Relaxed structures from a DFT study of interstitial C near the interface of nitrided SiO2 on the polar faces of 4H-SiC

They can include metastable forms and reference structures, such as a clean host or a free molecule. Learned potentials proposed many of the starting structures, and made any amorphous part.

A periodic cell (C84H3N13O62Si122), relaxed in r2SCAN:
284
Lattice="11.0972 0 0 -0.4268 11.089 0 -0.4669 -0.38 26.8402" pbc="T T T"
C 7.969 0.723 0.557
C 2.017 2.059 0.721
C 3.284 7.301 0.707
C 0.214 7.948 0.692
C 10.118 2.945 0.804
N 4.994 1.378 0.937
C 1.202 5.059 0.872
C 6.207 6.507 0.9
N 5.399 9.551 0.905
N 2.442 10.256 0.95
N 10.545 10.989 0.907
N 7.072 3.634 0.982
N 4.16 4.274 0.985
N 9.255 5.81 1.049
N 8.381 8.876 0.957
Si 9.721 1.145 1.318
Si 8.036 7.11 1.312
Si 1.982 8.557 1.336
Si 10.048 9.312 1.308
Si 7.098 10.039 1.295
Si 1.57 0.332 1.375
Si 6.668 1.917 1.363
Si 3.738 2.582 1.379
Si 0.753 3.334 1.434
Si 2.924 5.52 1.434
Si 4.975 7.866 1.391
Si 4.13 10.759 1.382
Si 8.772 4.144 1.456
Si 5.788 4.762 1.476
Si -0.17 6.252 1.48
C 9.676 1.142 3.223
C 1.994 8.504 3.238
C 10.133 9.249 3.222
C 7.116 10.048 3.216
C 1.574 0.386 3.263
C 6.7 1.868 3.255
C 3.704 2.597 3.273
C 0.738 3.34 3.3
C 8.821 4.091 3.316
C 5.84 4.834 3.327
C 2.874 5.573 3.303
C -0.12 6.296 3.329
C 7.983 7.076 3.254
C 4.977 7.793 3.265
C 4.132 10.743 3.269
Si 6.266 0.153 3.9
Si 3.279 0.878 3.908
Si 0.293 1.611 3.894
Si 8.398 2.36 3.903
Si 5.418 3.095 3.918
Si 2.445 3.837 3.922
Si 10.54 4.57 3.931
Si 7.554 5.353 3.918
Si 4.57 6.071 3.932
Si 1.585 6.796 3.92
Si 9.68 7.547 3.903
Si 6.708 8.304 3.874
Si 3.698 9.023 3.899
Si 0.721 9.745 3.885
Si 8.835 10.494 3.856
C 6.269 0.148 5.798
C 3.285 0.882 5.8
C 0.295 1.615 5.786
C 8.406 2.357 5.795
C 5.427 3.1 5.803
C 2.442 3.843 5.805
C 10.544 4.576 5.809
C 7.553 5.336 5.805
C 4.573 6.07 5.812
C 1.585 6.8 5.809
C 9.685 7.545 5.796
C 6.694 8.29 5.783
C 3.703 9.017 5.798
C 0.726 9.744 5.783
C 8.834 10.488 5.763
Si 1.576 0.378 6.407
Si 9.685 1.117 6.401
Si 6.702 1.868 6.429
Si 3.722 2.609 6.421
Si 0.73 3.343 6.414
Si 8.827 4.093 6.41
Si 5.85 4.833 6.429
Si 2.869 5.571 6.427
Si -0.133 6.313 6.415
Si 7.978 7.058 6.424
Si 4.992 7.793 6.428
Si 2.002 8.522 6.436
Si 10.114 9.264 6.415
Si 7.125 10.007 6.413
Si 4.136 10.741 6.428
C 1.581 0.373 8.287
C 9.687 1.112 8.281
C 6.704 1.871 8.317
C 3.729 2.612 8.299
C 0.733 3.344 8.295
C 8.824 4.097 8.284
C 5.847 4.829 8.318
C 2.874 5.57 8.304
C -0.136 6.316 8.293
C 7.979 7.053 8.318
C 4.991 7.786 8.319
C 2.002 8.519 8.331
C 10.117 9.268 8.311
C 7.125 10.003 8.308
C 4.137 10.737 8.322
Si -0.12 -0.098 8.939
Si 7.984 0.637 8.941
Si 4.995 1.376 8.948
Si 2.031 2.087 8.894
Si 10.09 2.846 8.872
Si 7.129 3.601 8.943
Si 1.16 5.103 8.896
Si 9.265 5.813 8.938
Si 8.41 8.78 8.945
Si 4.142 4.335 8.954
Si 6.271 6.555 8.95
Si 3.286 7.287 8.963
Si 0.288 8.029 8.957
Si 5.418 9.504 8.954
Si 2.427 10.244 8.961
C 10.085 2.844 10.723
C -0.11 -0.089 10.845
C 7.987 0.641 10.839
C 4.992 1.375 10.842
C 2.043 2.077 10.755
C 7.137 3.605 10.838
C 1.163 5.113 10.757
C 9.27 5.808 10.84
C 6.274 6.552 10.846
C 8.414 8.787 10.839
C 4.146 4.336 10.862
C 3.279 7.278 10.869
C 0.278 8.025 10.865
C 5.413 9.492 10.854
C 2.422 10.239 10.872
Si 0.73 3.342 11.16
Si 9.708 1.152 11.444
Si 6.7 1.88 11.449
Si 8.865 4.072 11.446
Si 7.989 7.055 11.444
Si 1.588 0.403 11.508
Si 3.703 2.608 11.469
Si 5.864 4.829 11.486
Si 2.844 5.548 11.493
Si -0.122 6.284 11.493
Si 4.986 7.758 11.5
Si 1.984 8.504 11.491
Si 10.118 9.289 11.481
Si 7.12 10.006 11.462
Si 4.14 10.735 11.468
C 0.733 3.335 12.885
C 9.726 1.178 13.344
C 6.685 1.889 13.318
C 7.999 7.065 13.308
C 7.112 10.014 13.349
C 3.688 2.617 13.378
C 8.902 4.057 13.366
C 5.904 4.837 13.402
C 2.824 5.51 13.428
C -0.127 6.26 13.447
C 4.969 7.728 13.422
C 1.97 8.496 13.374
C 10.114 9.32 13.389
C 4.139 10.72 13.357
C 1.592 0.425 13.498
Si 0.359 1.846 13.909
Si 8.407 2.365 13.935
Si 2.213 3.744 13.898
Si -0.374 4.391 13.911
Si 7.663 5.338 13.931
Si 3.687 8.992 13.932
Si 6.258 0.164 13.953
Si 3.334 0.893 14.012
Si 5.422 3.131 13.995
Si 9.679 7.592 13.959
Si 6.7 8.269 13.98
Si 8.807 10.559 13.951
Si 4.548 5.968 14.059
Si 1.57 6.744 14.077
Si 0.72 9.753 14.074
C 0.737 3.308 15.206
O 7.957 5.462 15.546
H 6.713 8.262 15.462
O 3.637 0.966 15.638
O 8.39 2.195 15.576
O 3.496 8.957 15.556
O 8.562 10.74 15.588
N 6.306 0.408 15.699
O 4.532 5.674 15.699
N 9.513 7.789 15.671
N 5.373 3.099 15.755
N 0.743 9.442 15.823
N 1.643 6.812 15.851
Si 7.929 0.754 16.201
Si 5.058 1.459 16.296
H 0.723 3.283 16.296
Si 2.141 8.453 16.291
Si 8.994 6.334 16.43
Si 5.002 4.489 16.729
O 10.365 5.454 16.695
Si -0.611 8.783 16.702
Si 0.626 6.262 17.156
O 6.127 5.169 17.687
O 8.224 6.797 17.744
O 0.043 7.685 17.72
O 7.94 0.858 17.78
O 3.919 3.922 17.841
O 2.601 8.441 17.817
O 9.777 9.694 17.836
O 4.902 1.502 17.912
Si 6.879 6.337 18.502
O 1.213 5.653 18.56
O 5.954 7.654 18.693
Si 4.003 2.578 18.756
O 0.275 0.655 18.859
O 2.518 1.992 19.001
Si 10.017 10.459 19.234
Si 7.635 0.364 19.278
O 6.029 10.331 19.306
Si 2.471 8.859 19.356
O 2.073 10.425 19.388
Si 1.719 0.741 19.596
Si 5.536 8.83 19.729
O 8.574 10.803 19.805
O 7.46 5.737 19.877
O 10.186 6.16 20.043
Si 0.722 6.354 19.978
O 3.949 8.776 19.992
O 7.443 1.716 20.139
O 1.439 7.828 20.076
O 4.668 2.784 20.207
O -0.367 9.79 20.569
Si 8.841 5.49 20.685
O 8.967 3.869 20.869
O 6.227 8.445 21.129
O 1.412 0.85 21.199
Si 7.963 2.683 21.343
O 1.256 5.619 21.324
Si 5.19 2.538 21.71
Si 0.215 10.645 21.844
O 6.585 3.341 21.908
O 5.503 0.991 22.102
O 8.606 6.198 22.1
O 7.586 10.405 22.185
O 8.695 1.807 22.497
Si 6.582 9.188 22.5
O 10.528 -0.015 22.801
O 4.053 2.965 22.754
O 1.279 9.881 22.802
Si 1.403 5.721 22.923
Si 8.977 0.297 23.02
O 5.29 9.777 23.263
O 1.979 4.315 23.42
Si 7.837 6.632 23.427
O 2.367 6.919 23.401
O 7.275 8.126 23.443
Si 5.291 0.218 23.513
O 6.59 5.614 23.699
O 0.046 5.958 23.724
O 3.725 0.238 23.838
Si 3.256 3.564 24.002
Si 2.06 10.352 24.15
O 4.634 7.251 24.428
O 8.625 0.004 24.591
O 8.932 6.726 24.565
O 4.305 4.578 24.714
Si 5.33 5.809 24.679
Si 3.059 7.517 24.726
O 6.142 0.863 24.756
O 2.642 9.051 24.903
O 1.522 0.123 25.12
O 2.656 2.52 25.077
Si 10.254 6.037 25.057
O -0.047 2.186 25.216
O 8.263 2.366 25.348
Si 7.594 0.864 25.517
O 9.911 4.492 25.467
Si 1.422 1.644 25.686
Si 9.723 2.922 25.826
O 2.73 6.702 26.103
O -0.179 7.106 26.125
O 7.227 6.653 26.198
C 6.095 6.147 26.342
H 0.783 4.679 26.621

A periodic cell (C84H3N13O62Si122), relaxed in r2SCAN:
284
Lattice="11.0972 0 0 -0.4268 11.089 0 -0.4669 -0.38 26.8402" pbc="T T T"
C 6.181 5.872 0.131
C 7.976 0.709 0.546
C 1.988 2.03 0.713
C 3.325 7.27 0.746
C 0.214 7.96 0.694
C 10.109 2.955 0.787
C 6.438 7.039 0.76
N 4.969 1.369 0.947
C 1.181 5.066 0.866
N 8.466 8.932 0.885
N 5.387 9.625 0.922
N 10.56 11.012 0.91
N 7.073 3.525 0.978
N 4.033 4.179 0.979
N 9.222 5.863 0.974
N 2.44 10.245 0.961
Si 9.719 1.155 1.311
Si 5.692 4.58 1.324
Si 8.129 7.247 1.322
Si 2.001 8.543 1.349
Si 10.098 9.354 1.316
Si 7.112 10.05 1.264
Si 1.568 0.326 1.383
Si 6.663 1.859 1.366
Si 3.676 2.525 1.394
Si 0.739 3.334 1.421
Si 8.742 4.15 1.41
Si 2.9 5.499 1.445
Si 5.008 7.948 1.422
Si 4.115 10.773 1.399
Si -0.182 6.262 1.46
C 9.667 1.149 3.214
C 5.811 4.848 3.204
C 7.972 7.1 3.229
C 1.977 8.505 3.249
C 10.13 9.262 3.226
C 7.118 10.047 3.195
C 1.566 0.386 3.271
C 6.685 1.853 3.254
C 3.679 2.58 3.283
C 0.723 3.342 3.29
C 8.805 4.105 3.274
C 2.854 5.567 3.305
C -0.141 6.299 3.312
C 4.953 7.822 3.287
C 4.115 10.744 3.286
Si 6.255 0.145 3.899
Si 3.267 0.873 3.927
Si 0.283 1.614 3.89
Si 8.384 2.367 3.881
Si 5.4 3.1 3.882
Si 2.429 3.833 3.922
Si 10.522 4.574 3.912
Si 7.525 5.36 3.851
Si 4.558 6.078 3.893
Si 1.569 6.795 3.915
Si 9.676 7.557 3.898
Si 6.69 8.319 3.871
Si 3.677 9.03 3.918
Si 0.713 9.749 3.896
Si 8.827 10.502 3.852
C 6.259 0.146 5.796
C 3.273 0.883 5.812
C 0.284 1.618 5.782
C 8.396 2.364 5.776
C 5.416 3.111 5.775
C 2.427 3.843 5.802
C 10.529 4.58 5.793
C 7.532 5.342 5.758
C 4.565 6.069 5.785
C 1.57 6.801 5.804
C 9.672 7.549 5.787
C 6.685 8.296 5.777
C 3.687 9.02 5.81
C 0.714 9.747 5.789
C 8.822 10.493 5.759
Si 1.564 0.381 6.411
Si 9.674 1.123 6.393
Si 6.691 1.873 6.41
Si 3.712 2.614 6.413
Si 0.716 3.346 6.408
Si 8.81 4.101 6.387
Si 5.838 4.838 6.408
Si 2.861 5.572 6.414
Si -0.146 6.314 6.407
Si 7.963 7.058 6.407
Si 4.98 7.793 6.417
Si 1.988 8.522 6.44
Si 10.102 9.268 6.413
Si 7.117 10.01 6.412
Si 4.125 10.741 6.434
C 1.569 0.376 8.288
C 9.675 1.116 8.273
C 6.693 1.875 8.303
C 3.723 2.616 8.291
C 0.722 3.348 8.289
C 8.812 4.102 8.267
C 5.838 4.832 8.301
C 2.867 5.573 8.294
C -0.147 6.318 8.286
C 7.969 7.052 8.305
C 4.982 7.785 8.311
C 1.991 8.52 8.333
C 10.106 9.269 8.308
C 7.116 10.004 8.305
C 4.128 10.739 8.325
Si -0.131 -0.095 8.937
Si 7.973 0.64 8.933
Si 4.987 1.379 8.942
Si 2.022 2.091 8.889
Si 10.079 2.851 8.863
Si 7.119 3.604 8.931
Si 4.136 4.339 8.945
Si 1.152 5.106 8.89
Si 9.255 5.814 8.929
Si 6.262 6.555 8.942
Si 8.4 8.779 8.939
Si 5.41 9.503 8.95
Si 3.278 7.288 8.959
Si 0.278 8.03 8.956
Si 2.417 10.246 8.961
C 10.076 2.846 10.715
C -0.12 -0.088 10.842
C 7.979 0.642 10.832
C 4.985 1.377 10.836
C 2.036 2.079 10.75
C 7.13 3.606 10.829
C 1.157 5.116 10.752
C 9.263 5.809 10.834
C 6.269 6.553 10.84
C 8.406 8.786 10.835
C 5.407 9.491 10.85
C 4.141 4.338 10.855
C 3.273 7.279 10.866
C 0.27 8.026 10.864
C 2.414 10.239 10.87
Si 0.723 3.344 11.154
Si 9.7 1.153 11.44
Si 6.693 1.882 11.444
Si 8.857 4.072 11.44
Si 7.983 7.055 11.441
Si 1.58 0.404 11.504
Si 3.697 2.611 11.463
Si 5.859 4.83 11.481
Si 2.838 5.549 11.491
Si -0.129 6.284 11.491
Si 4.98 7.758 11.496
Si 1.977 8.505 11.49
Si 10.11 9.289 11.481
Si 7.113 10.007 11.457
Si 4.133 10.735 11.463
C 0.727 3.336 12.88
C 9.72 1.178 13.34
C 6.68 1.89 13.313
C 7.995 7.065 13.309
C 7.108 10.015 13.345
C 3.683 2.619 13.373
C 8.896 4.056 13.362
C 5.901 4.838 13.399
C 2.822 5.509 13.429
C -0.132 6.26 13.447
C 4.965 7.728 13.419
C 1.966 8.494 13.374
C 10.109 9.32 13.392
C 4.134 10.72 13.351
C 1.586 0.424 13.494
Si 6.254 0.165 13.947
Si 0.353 1.846 13.904
Si 8.401 2.365 13.934
Si 2.208 3.743 13.894
Si -0.379 4.39 13.907
Si 7.661 5.338 13.932
Si 3.683 8.992 13.929
Si 3.328 0.894 14.002
Si 5.419 3.132 13.992
Si 9.675 7.591 13.965
Si 6.696 8.27 13.978
Si 8.802 10.56 13.952
Si 4.548 5.967 14.062
Si 1.567 6.742 14.081
Si 0.717 9.752 14.075
C 0.731 3.307 15.201
O 7.962 5.458 15.547
H 6.709 8.264 15.459
O 3.631 0.969 15.627
O 8.383 2.194 15.576
O 3.496 8.957 15.553
O 8.555 10.741 15.59
N 6.302 0.406 15.692
O 4.547 5.676 15.704
N 9.514 7.783 15.68
N 5.375 3.1 15.754
N 0.745 9.438 15.825
N 1.646 6.807 15.857
Si 7.922 0.754 16.204
Si 5.053 1.456 16.285
H 0.717 3.281 16.29
Si 2.146 8.449 16.295
Si 9 6.325 16.439
Si 5.01 4.49 16.737
O 10.374 5.451 16.708
Si -0.606 8.78 16.708
Si 0.636 6.259 17.171
O 6.124 5.168 17.717
O 0.053 7.685 17.727
O 7.922 0.86 17.785
O 3.918 3.913 17.835
O 8.231 6.772 17.759
O 2.618 8.431 17.819
O 9.789 9.695 17.843
O 4.888 1.483 17.897
Si 6.884 6.339 18.528
O 1.228 5.658 18.58
Si 4.003 2.564 18.746
O 5.968 7.664 18.708
O 0.288 0.651 18.885
O 2.521 1.988 19.022
Si 10.027 10.454 19.246
Si 7.638 0.37 19.29
O 6.036 10.333 19.334
Si 2.489 8.852 19.358
O 2.09 10.417 19.38
Si 1.735 0.728 19.616
O 9.009 -0.278 19.803
Si 5.551 8.83 19.755
O 7.459 5.788 19.93
O 10.19 6.142 20.018
Si 0.725 6.36 19.998
O 3.962 8.768 20.008
O 1.451 7.831 20.08
O 7.444 1.717 20.159
O 4.707 2.756 20.175
O -0.365 9.776 20.581
Si 8.854 5.509 20.707
O 8.913 3.888 20.907
O 1.446 0.81 21.223
O 6.248 8.444 21.156
Si 7.926 2.685 21.377
O 1.216 5.669 21.384
Si 5.13 2.496 21.705
Si 0.228 10.615 21.865
O 6.526 3.288 21.962
O 5.457 0.955 22.115
O 8.735 6.236 22.135
O 7.585 10.453 22.166
O 8.704 1.829 22.517
Si 6.641 9.199 22.512
O 3.881 2.911 22.63
O 10.539 -0.014 22.805
O 1.271 9.824 22.829
Si 8.99 0.314 23.023
Si 1.341 5.745 22.991
O 5.345 9.742 23.307
O 6.473 5.721 23.353
Si 7.824 6.628 23.385
O 7.442 8.181 23.432
Si 5.295 0.177 23.53
O 1.795 4.277 23.467
O 2.473 6.796 23.474
O -0.021 6.138 23.756
O 3.733 0.169 23.856
Si 3.138 3.525 23.916
Si 2.084 10.265 24.174
O 4.239 4.549 24.513
O 8.623 -0.001 24.586
Si 5.418 5.638 24.557
O 8.658 6.463 24.741
O 4.739 7.112 24.715
O 6.139 0.859 24.756
Si 3.143 7.418 24.805
O 2.721 8.968 24.889
O 2.619 2.463 25.022
Si 10.156 6.031 25.085
O 1.55 0.037 25.153
O -0.07 2.075 25.207
O 8.267 2.363 25.334
O 10.03 4.438 25.432
Si 7.593 0.864 25.51
Si 1.416 1.575 25.672
Si 9.741 2.887 25.803
O 6.377 5.197 25.829
O -0.3 7.148 26.12
O 2.634 6.673 26.16
H 0.779 4.688 26.618

A periodic cell (C84H3N13O62Si122), relaxed in r2SCAN:
284
Lattice="11.0972 0 0 -0.4268 11.089 0 -0.4669 -0.38 26.8402" pbc="T T T"
C 7.961 0.733 0.548
C 2 2.044 0.713
C 3.257 7.296 0.741
C 0.186 7.96 0.695
C 10.113 2.947 0.787
N 4.977 1.375 0.937
C 1.202 5.059 0.869
C 5.992 6.488 0.875
N 8.405 8.91 0.895
N 5.39 9.569 0.912
N 10.543 11.002 0.905
N 7.047 3.632 0.974
N 4.094 4.229 0.97
N 9.3 5.811 1.001
N 2.433 10.254 0.955
Si 8.151 7.168 1.242
Si 9.713 1.154 1.311
Si 1.966 8.562 1.346
Si 10.057 9.341 1.312
Si 7.092 10.052 1.276
Si 1.563 0.333 1.378
Si 6.653 1.923 1.354
Si 3.705 2.558 1.38
Si 0.745 3.334 1.423
Si 8.76 4.149 1.423
Si 5.712 4.735 1.409
Si 2.91 5.512 1.444
Si 4.957 7.901 1.425
Si 4.118 10.764 1.387
Si -0.146 6.252 1.474
C 9.664 1.15 3.215
C 6.686 1.871 3.246
C 7.963 7.085 3.183
C 1.972 8.512 3.247
C 10.118 9.262 3.22
C 7.109 10.052 3.198
C 1.561 0.39 3.265
C 3.685 2.594 3.274
C 0.725 3.343 3.292
C 8.808 4.101 3.287
C 5.813 4.842 3.283
C 2.858 5.572 3.309
C -0.131 6.302 3.322
C 4.942 7.814 3.288
C 4.117 10.748 3.273
Si 6.254 0.156 3.891
Si 3.265 0.881 3.913
Si 0.28 1.617 3.89
Si 8.384 2.369 3.887
Si 5.402 3.103 3.901
Si 2.431 3.837 3.922
Si 10.526 4.575 3.917
Si 7.53 5.357 3.871
Si 4.554 6.077 3.923
Si 1.572 6.801 3.922
Si 9.666 7.553 3.882
Si 6.689 8.311 3.851
Si 3.674 9.035 3.914
Si 0.705 9.752 3.891
Si 8.821 10.504 3.851
C 6.258 0.151 5.791
C 3.273 0.887 5.803
C 0.284 1.62 5.782
C 8.395 2.366 5.781
C 5.415 3.108 5.79
C 2.429 3.846 5.804
C 10.532 4.581 5.797
C 7.539 5.345 5.772
C 4.561 6.074 5.805
C 1.573 6.805 5.809
C 9.668 7.55 5.779
C 6.686 8.294 5.765
C 3.687 9.025 5.807
C 0.711 9.749 5.785
C 8.821 10.496 5.757
Si 1.564 0.384 6.407
Si 9.673 1.125 6.394
Si 6.691 1.874 6.417
Si 3.711 2.615 6.417
Si 0.718 3.348 6.41
Si 8.813 4.102 6.394
Si 5.84 4.839 6.415
Si 2.859 5.575 6.423
Si -0.147 6.318 6.406
Si 7.964 7.062 6.409
Si 4.981 7.798 6.419
Si 1.988 8.527 6.439
Si 10.1 9.269 6.409
Si 7.115 10.01 6.405
Si 4.125 10.747 6.43
C 1.571 0.378 8.286
C 9.677 1.117 8.274
C 6.695 1.876 8.308
C 3.722 2.617 8.295
C 0.723 3.35 8.291
C 8.814 4.103 8.272
C 5.84 4.834 8.307
C 2.866 5.575 8.3
C -0.146 6.322 8.286
C 7.97 7.056 8.307
C 4.984 7.79 8.312
C 1.992 8.524 8.333
C 10.106 9.271 8.305
C 7.116 10.006 8.302
C 4.129 10.742 8.322
Si -0.13 -0.094 8.935
Si 7.975 0.641 8.934
Si 4.987 1.381 8.944
Si 2.023 2.093 8.891
Si 10.08 2.852 8.866
Si 7.121 3.606 8.935
Si 4.136 4.341 8.949
Si 1.151 5.108 8.892
Si 9.256 5.817 8.931
Si 6.264 6.559 8.944
Si 8.401 8.783 8.939
Si 5.411 9.507 8.95
Si 3.279 7.292 8.96
Si 0.279 8.033 8.955
Si 2.418 10.249 8.96
C 10.079 2.848 10.717
C -0.117 -0.086 10.842
C 7.981 0.644 10.833
C 4.987 1.379 10.838
C 2.038 2.081 10.752
C 7.132 3.609 10.832
C 1.158 5.118 10.754
C 9.265 5.812 10.836
C 6.27 6.556 10.842
C 8.408 8.789 10.835
C 4.143 4.34 10.859
C 3.275 7.282 10.867
C 0.272 8.029 10.864
C 5.409 9.495 10.85
C 2.417 10.242 10.87
Si 0.725 3.346 11.156
Si 9.702 1.155 11.44
Si 6.695 1.884 11.445
Si 8.859 4.075 11.442
Si 7.985 7.058 11.443
Si 1.582 0.407 11.505
Si 3.699 2.613 11.466
Si 5.861 4.833 11.483
Si 2.84 5.552 11.492
Si -0.127 6.287 11.492
Si 4.982 7.761 11.497
Si 1.979 8.508 11.49
Si 10.112 9.292 11.481
Si 7.115 10.009 11.459
Si 4.136 10.738 11.464
C 0.731 3.338 12.882
C 9.723 1.18 13.341
C 6.683 1.893 13.315
C 7.999 7.068 13.31
C 7.111 10.017 13.347
C 3.686 2.622 13.375
C 8.9 4.058 13.363
C 5.905 4.841 13.402
C 2.824 5.512 13.43
C -0.128 6.263 13.449
C 4.968 7.731 13.421
C 1.969 8.498 13.374
C 10.113 9.322 13.393
C 4.137 10.723 13.353
C 1.589 0.427 13.496
Si 6.257 0.167 13.95
Si 0.356 1.849 13.905
Si 8.404 2.367 13.935
Si 2.211 3.746 13.896
Si -0.376 4.393 13.908
Si 7.665 5.34 13.934
Si 3.687 8.995 13.929
Si 3.331 0.897 14.006
Si 5.422 3.135 13.994
Si 9.679 7.594 13.965
Si 6.699 8.272 13.979
Si 8.805 10.562 13.953
Si 4.55 5.97 14.063
Si 1.571 6.746 14.082
Si 0.72 9.755 14.076
C 0.734 3.309 15.203
O 7.974 5.459 15.547
H 6.712 8.266 15.461
O 3.635 0.971 15.631
O 8.387 2.196 15.576
O 3.501 8.962 15.554
O 8.559 10.743 15.591
N 6.306 0.41 15.696
O 4.548 5.679 15.705
N 9.523 7.785 15.68
N 5.377 3.102 15.756
N 0.75 9.442 15.825
N 1.654 6.813 15.858
Si 7.927 0.757 16.205
Si 5.057 1.46 16.29
H 0.719 3.283 16.292
Si 2.151 8.456 16.296
Si 9.012 6.326 16.438
Si 5.013 4.492 16.737
O 10.386 5.453 16.712
Si -0.599 8.781 16.709
Si 0.647 6.263 17.174
O 6.132 5.17 17.71
O 0.062 7.688 17.729
O 7.933 0.864 17.787
O 3.925 3.918 17.84
O 8.242 6.777 17.757
O 2.621 8.447 17.821
O 9.795 9.697 17.844
O 4.895 1.49 17.903
Si 6.896 6.336 18.522
O 1.247 5.662 18.579
O 5.983 7.663 18.707
Si 4.015 2.573 18.755
O 0.308 0.647 18.884
O 2.536 1.994 19.042
Si 10.041 10.455 19.247
Si 7.653 0.373 19.292
O 6.053 10.335 19.333
Si 2.504 8.856 19.363
O 2.111 10.422 19.404
Si 1.749 0.73 19.628
O 9.026 -0.27 19.806
Si 5.567 8.83 19.752
O 7.477 5.771 19.915
O 10.214 6.138 20.019
Si 0.748 6.358 20.002
O 3.978 8.765 20.006
O 1.468 7.83 20.086
O 7.46 1.72 20.161
O 4.723 2.776 20.182
O -0.353 9.773 20.581
Si 8.871 5.506 20.695
O 8.941 3.887 20.904
O 1.444 0.814 21.233
O 6.266 8.446 21.153
Si 7.953 2.686 21.377
O 1.246 5.665 21.387
Si 5.156 2.512 21.709
Si 0.235 10.61 21.869
O 6.558 3.294 21.967
O 5.467 0.964 22.107
O 8.735 6.246 22.113
O 7.583 10.469 22.167
O 8.733 1.832 22.517
Si 6.646 9.209 22.509
O 3.926 2.939 22.653
O 10.543 -0.033 22.813
O 1.282 9.823 22.832
Si 8.999 0.316 23.027
Si 1.381 5.757 22.993
O 6.443 5.766 23.314
O 5.344 9.747 23.297
Si 7.823 6.639 23.36
O 7.452 8.196 23.43
Si 5.301 0.184 23.52
O 1.863 4.309 23.497
O 2.507 6.822 23.465
O 3.738 0.182 23.845
O 0.017 6.139 23.758
Si 3.191 3.535 23.951
Si 2.093 10.277 24.173
O 8.628 0.006 24.59
O 4.319 4.517 24.587
Si 5.443 5.659 24.572
O 6.145 0.866 24.747
O 8.688 6.473 24.696
O 4.74 7.116 24.768
Si 3.143 7.435 24.817
O 2.735 8.987 24.899
O 2.642 2.469 25.036
O 1.558 0.051 25.149
Si 10.172 6.033 25.072
O -0.059 2.087 25.206
O 8.27 2.372 25.334
O 10.038 4.442 25.424
Si 7.595 0.873 25.51
Si 1.425 1.588 25.674
Si 9.746 2.894 25.804
O 6.545 5.347 25.772
O -0.309 7.149 26.122
O 2.6 6.683 26.154
H 0.791 4.689 26.621
C 6.516 6.224 26.778
